First-principles data

AlN(10-10) with one NH2 on each surface Al atom and one H on each surface N atom, In atom (bonded to 3 C, and to N of the surface) of intact adsorbed InMe3, surface concentration Γ = 1.08 nm⁻² / r²SCAN ΔSCF on r²SCAN+rVV10 geometries (remark: not checked against measurements) / binding-energy shift ΔE_B of the In 3d5/2 peak from In with 3 C neighbours in trimethylindium vapour: -2.63 eV / In 3d5/2 initial-state shift vs. In bonded to 3 C in gas-phase InMe3: -1.44 eV / In 3d5/2 final-state shift ΔE_fs, referenced to In bonded to 3 C in the free TMIn molecule: -1.19 eV
boron nitride [F-43m], struck B lattice atom, PKA bonded to 4 N, 184-atom supercell, T = 0 K, recoil about 3° off [111] and 3° from the direction to a bonded neighbor, impact parameter 0.1 Å with the N atom 1.6 Å ahead / r²SCAN molecular dynamics / peak kinetic energy of any non-PKA atom (42.8 eV recoil): 30.3 eV
monoclinic hafnium(IV) oxide, pair made of a F substitutional on O and a Ti substitutional on Hf, charge +1, on the O site with 3 Hf at 2.04 to 2.14 Å, atom: F with 1 Ti at 2.14 Å, 2 Hf at 2.18 to 2.27 Å and 6 O at 2.48 to 2.76 Å, part of the defect / PBEsol ΔSCF on r²SCAN geometries (remark: such values missed their lab check, which had only other elements) / F 1s XPS chemical shift vs. F on the O site (q = +1): -0.49 eV
amorphous ternary oxide containing indium and zinc in a mole ratio of 1 to 2, O atom (bonded to 1 In and 2 Zn; 2.73 Å from the defect) at an O vacancy holding two H (charge 0; as two H on metals; the missing O was bonded to 2 In and 2 Zn; nearest metals Zn at 1.9 Å, In at 2.4 Å, Zn at 2.6 Å, In at 2.8 Å and Zn at 3.0 Å) / LAK on r²SCAN geometries (remark: such values missed their lab check; a learned potential made the glass) / ¹⁷O quadrupole coupling C_Q (eQV_zz/h): 3.29 MHz
gas-phase ligand exchange Ti(N(CH3)2)2Cl2 + Al(CH3)3 → Ti(N(CH3)2)(CH3)Cl2 + Al(N(CH3)2)(CH3)2 / PBE0-D3(BJ)//ωB97X-D3(BJ) (remark: not checked against measurements; the saddle lies below the separated products) / enthalpy barrier at 298 K with respect to the free reactants on the singlet potential energy surface: 3.9 kJ/mol
molybdenum monocarbide [P-6m2], vacancy-mediated migration of Ni, Mo-site species + V_Mo pair, chemical-potential range cut off by elemental precipitation or spontaneous vacancies, stability against other compounds not imposed / PBEsol on r²SCAN geometries (remark: the same calculation in r2SCAN missed its lab check; diffusion in real samples may be far faster) / activation energy for diffusion including vacancy formation in the molybdenum-rich limit: 8.84 eV / activation energy for diffusion including vacancy formation in the carbon-rich limit: 8.39 eV
NH2 adsorption on GaN(0001) with Cl coverage of three quarters relative to the top Ga atoms, 0.95 intact molecules per nm² / rev-vdW-DF2//r²SCAN+rVV10 (remark: not checked against measurements; distant slab atoms move, so it may depend on the cell's size; the slab has an unscreened polarization field) / adsorption energy E_ads (negative = exothermic): -1.56 eV
SiH3SiH2 adsorbed on Mo(321) precovered with 10.8 F per nm², 1.11 nm² cell / r²SCAN+rVV10//rev-vdW-DF2 (remark: the same calculation in rev-vdW-DF2 missed its lab check on clean surfaces; an adsorbed state may be short-lived) / energy of formation from SiH4(g) and H2(g): -1.05 eV
a-SiOₓ with x = 1.75 and one extra Mo atom, +2 charge state, Fermi level at the middle of the gap, averaged over supercells using the most stable site in each / r2SCAN (remark: not checked against measurements; the glass is a bond-switching model) / heat of solution relative to bulk Mo: 6.51 eV / insertion energy relative to an isolated Mo atom: 0.90 eV
aqueous cleavage of the Si-O bond of Si(CH=CH2)(CH3)2-OSiH3 (a cluster model of a silylated oxide or low-k film) by F⁻, 3 extra explicit H2O, [etchant] = 1 M, associative pathway / LC-ωPBE-D3(BJ)/SMD//B3LYP-D4 (remark: this method missed its lab check) / activation free energy at 25 °C (largest rise from the reactants or any earlier minimum): 93.2 kJ/mol / log10 of the reaction rate per bond in 1/s from the Eyring equation at 25 °C with 1 M etchant: -3.5
α-cristobalite SiO2(101) with 4.9 single silanols per nm², band of the O-H stretch of OH bonded to La (one mode per cell) at the reacting site before the step La-O-H* + HfCl4 → La-O-HfCl3* + HCl (earlier: LaCp3 binds at O-H and loses Cp as CpH, then H2O replaces the grafted group's Cp with OH, releasing CpH (twice)), 1.6 nm² cell / r²SCAN+rVV10 (remark: not checked against measurements; other bonds also changed, which the equation doesn't show) / per-cell infrared absorption intensity for light polarized normal to the surface: 65 km/mol
amorphous In-Zn oxide (In:Zn = 1:5), Zn atom (with a share of the trapped electrons; neighbours O at 2.01, 2.07 and 2.09 Å; nearest metal Zn at 2.61 Å; 1.6 Å from the defect) at an O vacancy (charge 0; the missing O was bonded to 4 Zn; nearest metals Zn at 1.6 Å, Zn at 1.7 Å, Zn at 1.8 Å, Zn at 2.0 Å and Zn at 3.4 Å) / r2SCAN (remark: a learned potential made the glass) / gain ΔN_s in sphere-integrated s-state occupation, referenced to the same atom in the defect-free system: 0.06
α-Al2O3 [R-3c], interstitial Ta, charge +1, spin 1, about S6 symmetry, nucleus: O with 4 Al at 1.82 to 1.98 Å, 4.48 Å from the atom with the most spin, mean of 6 alike / HSE06 / isotropic ¹⁷O hyperfine constant A_iso: -0.53 MHz / anisotropic part b of the ¹⁷O hyperfine interaction (A∥ = a_iso + 2b): -0.16 MHz / ¹⁷O quadrupole coupling constant: 2.19 MHz / asymmetry parameter of the electric-field-gradient (EFG) tensor: 0.76 / spin density integrated over the atom's Voronoi cell: 0.001 electrons
rutile (titanium(IV) oxide), pair made of an Al substitutional on Ti and a Ga substitutional on Ti, charge -1, spin 1/2, about C1 symmetry, nucleus: Ti with 6 O at 1.88 to 2.01 Å, 4.52 Å from the atom with the most spin / r²SCAN on HSE06 geometries (remark: this charge is never the stable one) / quadrupole coupling constant eQV_zz/h for titanium-47: -20.1 MHz / spin density integrated over the atom's Voronoi cell: 0.000 electrons
Ir(111) with a quarter monolayer of O adsorbed at fcc hollows in a (2×2) pattern, C atom (in C3H9AlN; bonded to 3 H and N; one of 3 alike) of reacted AlH3(NMe3) (split into C3H11AlN (on Ir and O) and H (on Ir)), surface concentration Γ = 0.98 nm⁻² / r²SCAN ΔSCF on r²SCAN+rVV10 geometries (remark: its lab check passed, but had no case like this; other products may be lower; the hole is probably overscreened in this small cell) / E_B(C 1s) (E_F = 0, calibrated to one experimental line): 286.95 eV
the aqueous conversion of [GeF2(H2O)] (trigonal pyramidal, singlet) to [GeF2(H2O)2] (seesaw, singlet), balanced by liquid water / LC-ωPBE-D3(BJ)/SMD//B3LYP-D4 with no outer waters (remark: not checked against measurements) / ΔG°(25 °C): 18.5 kJ/mol
layered hexagonal (held flat) AlN with Hf on 6.25% of the cation sites and compensating vacancies on 2.08% of the cation sites, clamped to the wurtzite phase's (0001) plane at 0% biaxial strain, one quasi-random Al44Hf3N48 cell / LDA (remark: not checked against measurements) / cell parameter a: 3.123 Å / c-axis lattice constant: 4.431 Å
interstitial oxygen close to the interface of o-HfO2(100) with amorphous SiO2, z = 4.8 Å into a-SiO2 (z = 0 at interface 1), nearest bonded atoms 2 Si at q = 0 and 2 Si at q = -2 / HSE06 (remark: one site in one model; the defect moves or rebonds away from this site) / net spin moment, q = 0: 0.00 Bohr magnetons / nearest-neighbour distance of the O atom (O–Si), q = 0: 1.596 Å / Q(O) from IAO analysis, charge state 0: -0.90 e
clean Si(001)-(2×1) under +3.0% biaxial strain, reaction In (second layer) + Si (top layer) → In (top layer) + Si (second layer) (direct exchange between the top two layers; the two bonded atoms swap places directly, with no adatom or vacancy to help), 2.51 nm² supercell / r²SCAN+rVV10 (remark: a bare dimer is flat rather than buckled in some state; its electronic state is in doubt; on this stretched face a flat dimer may be lower) / ZPE correction to the barrier: -0.03 eV
CuCl(110), ligand transfer Cl* + Zn(C2H5)2 → C2H5* + ZnCl(C2H5), which hands C2H5 to a top Cu atom (originally bonded to 3 Cl), 1.60 nm² supercell / r²SCAN+rVV10 (remark: the saddle may be that of another motion; the whole slab distorted, so it may not be the real surface) / C-Cu separation at the saddle point (bond formed in the reaction): 1.92 Å / Zn-Cl separation at the saddle point (bond formed in the reaction): 2.28 Å / Zn-C separation at the saddle point (bond broken in the reaction): 3.30 Å / Cl-Cu separation at the saddle point (bond broken in the reaction): 3.08 Å / lower limit of the imaginary vibrational frequency at the transition state: 49 1/cm
beta-gallium sesquioxide, pair made of a Ca substitutional on Ga and a vacancy on the O sublattice, charge +3, spin 1, on the Ga site with 4 O at a mean 1.84 Å and the O site with 3 Ga at a mean 1.91 Å, about C1 symmetry, nucleus: Ga with 4 O at 1.82 to 1.86 Å, 3.38 Å from the atom with the most spin / DD-PBE0 on HSE06 geometries (remark: the sign means little, as η is near 1) / ⁶⁹Ga nuclear quadrupole coupling eQV_zz/h: 17.4 MHz
amorphous 1:1:2 indium-gallium-zinc oxide, O atom (bonded to 1 In and 2 Zn at 1.91 to 2.06 Å), undefected host, quenched structure no. 7 / r²SCAN with semicore states (remark: such values missed their lab check; a learned potential made the glass) / ¹⁷O quadrupole coupling C_Q (eQV_zz/h): 5.11 MHz
gaseous La(NH2), name: amidolanthanum / binary-encounter-Bethe (BEB) theory on G0W0 levels//ωB97X-D3(BJ) (remark: not checked against measurements) / total electron impact ionisation cross-section at 50 eV: 11.7 Å² / total electron impact ionisation cross-section at 70 eV: 11.2 Å² / total electron impact ionisation cross-section at 100 eV: 10.1 Å² / total electron impact ionisation cross-section at 200 eV: 7.36 Å² / total electron impact ionisation cross-section at 500 eV: 4.09 Å² / total electron impact ionisation cross-section at 1000 eV: 2.43 Å²
β-Si3N4(0001) functionalized with NH2 at 6.0/nm² and NH at 6.0/nm², band of the antisymmetric C-H stretch of CH3 bonded to N (the lower in wavenumber of 2 such; 4 modes per cell) at the reacting site before the step N-Hf(NH2)(NMe2)2* + NH3 → N-Hf(NH2)2(NMe2)* + HNMe2 (earlier: Hf(NMe2)4 binds at N-H and loses NMe2 as HNMe2, then NH3 replaces the grafted group's NMe2 with NH2, releasing HNMe2), 1.5 nm² surface cell / rev-vdW-DF2 (remark: not checked against measurements) / per-cell infrared absorption intensity for light polarized normal to the surface: 120 km/mol
amorphous Ga-Zn oxide (Ga:Zn = 1:2), O atom (neighbours Ga at 1.81 Å (which has 4 O), Zn at 1.91 Å (4 O), Zn at 1.93 Å (4 O); 3.76 Å from the defect) at an O vacancy (charge 0; the missing O was bonded to 2 Ga and 1 Zn; nearest metals Ga at 1.6 Å, Ga at 1.6 Å, Zn at 2.9 Å, Zn at 3.4 Å and Zn at 3.4 Å), 1 eV broadening, energy scale calibrated to ZnO's measured peak / LAK with a full core hole on r²SCAN geometries (remark: such values missed their lab check; a learned potential made the glass; includes a lasting rearrangement of the glass) / O K-edge XANES onset energy at σ = 0.25 Mb: 532.23 eV / O K-edge XAS intensity-weighted average energy (IWAE, 528–548 eV): 538.56 eV / photon energy of the 1st of 3 absorption maxima at the oxygen K edge: 533.6 eV / O K-edge NEXAFS peak energy (2nd peak out of 3): 535.5 eV / oxygen K-edge NEXAFS peak position (3rd peak out of 3): 543.5 eV
CH2CHCHCH2 overlayer on Rh(100), supercell area of 1.16 nm² / r²SCAN+rVV10//rev-vdW-DF2 (remark: at best metastable in rev-vdW-DF2; a forced packing, past saturation) / adsorption energy per adsorbate averaged over the adlayer, 4.3 per square nanometre, negative if bound: -1.92 eV
CH3CH(CH3)CH3 adsorbed on Al-terminated D023-ZrAl3(110) / rev-vdW-DF2 (remark: this method missed its lab check on binding energies) / ΔG_ads (harmonic approximation, 200 °C, 10 Pa): 0.72 eV / ΔG_ads (harmonic approximation, 300 °C, 10 Pa): 0.93 eV / ΔG_ads (harmonic approximation, 400 °C, 10 Pa): 1.14 eV
amorphous 2:3:1 indium-gallium-zinc oxide, O atom (neighbours Ga at 1.82 Å (which has 4 O), In at 2.05 Å (5 O), In at 2.15 Å (6 O); 1.91 Å from the defect) at an O vacancy (charge +2; the missing O was bonded to 2 In, 1 Ga and 1 Zn; nearest metals In at 2.3 Å, In at 2.6 Å, Zn at 2.7 Å, Ga at 2.7 Å and In at 3.4 Å), spectrum broadened by 1 eV, photon energies calibrated using the experimental ZnO peak / r²SCAN with a full core hole (remark: such values missed their lab check; a learned potential made the glass) / O K-edge XANES onset energy at σ = 0.25 Mb: 531.84 eV / O K-edge XAS intensity-weighted average energy (IWAE, 528–548 eV): 538.61 eV / photon energy of the 1st of 5 absorption maxima at the oxygen K edge: 533.6 eV / O K-edge NEXAFS peak energy (2nd peak out of 5): 535.2 eV / oxygen K-edge NEXAFS peak position (3rd peak out of 5): 538.8 eV / energy of the 4th of 5 peaks in the oxygen K-edge X-ray absorption spectrum: 540.1 eV
amorphous In-Ga-Zn oxide (In:Ga:Zn = 1:4:1), metal atom (of those within 4 Å) whose 1s level changes most at an O vacancy (charge +2) / HSE06 ΔSCF on r²SCAN geometries (remark: not checked against measurements; a learned potential made the glass; without the cell's charged background, about 0.2 eV higher per unit of positive charge; most sites include a lasting rearrangement of the glass) / Ga 2p binding energy minus its mean value in the defect-free film (averaged over 21 Ga sites): 0.43 eV / ΔE_B(Ga 2p) relative to the Ga average in the defect-free film (minimum of 21 Ga sites): -0.69 eV / maximum ΔE_B(Ga 2p) over 21 Ga-occupied sites, referenced to the mean for Ga in the defect-free film: 1.49 eV / Ga 2p core-level shift (CLS) averaged over the 16 sites with 4 O as bonded neighbours and referenced to the mean Ga binding energy in the defect-free film: 0.43 eV / Ga 2p core-level shift (CLS) averaged over the 4 sites with 5 O as bonded neighbours and referenced to the mean Ga binding energy in the defect-free film: 0.14 eV / Zn 2p binding energy minus its mean value in the defect-free film (averaged over 8 Zn sites): 0.48 eV
amorphous ternary oxide containing indium and gallium in a mole ratio of 1 to 2, Ga atom (neighbours O at 1.75, 1.79 and 1.82 Å; nearest metal Ga at 2.84 Å; 2.15 Å from the defect) at an O vacancy (charge +2; the missing O was bonded to 2 Ga; nearest metals Ga at 2.2 Å, Ga at 2.7 Å, Ga at 2.9 Å, In at 3.4 Å and In at 3.5 Å) / r2SCAN (remark: not checked against measurements; a learned potential made the glass; without the cell's charged background, about 0.2 eV higher per unit of positive charge; with the core hole its sign may differ) / Ga 1s XPS binding energy shift (initial-state approximation) referenced to the mean of all Ga sites in the defect-free film: 1.11 eV / Ga 1s BE shift (initial state only, same atom, defective minus pristine): 1.51 eV
migration of Co atoms through the bulk ruthenium lattice / PBEsol (remark: the same calculation in r2SCAN missed its lab check) / sum of migration energy and any defect formation energy: 5.19 eV
layered hexagonal (held flat) AlN with Ca on 16.7% of the cation sites and Hf on 16.7% of the cation sites, clamped to the wurtzite phase's (0001) plane at +3% biaxial strain, one quasi-random Al32Ca8Hf8N48 cell / r²SCAN+rVV10 / average effective coordination number of Al: 3.9 / mean bond length of aluminum atoms: 1.926 Å / average effective coordination number of Ca: 4.7 / mean bond length of calcium atoms: 2.240 Å / average effective coordination number of Hf: 4.5 / mean bond length of hafnium atoms: 2.077 Å